r2SCAN gives Sr3Al2O6 (No. 12) a net moment of 0.0 μB per atom.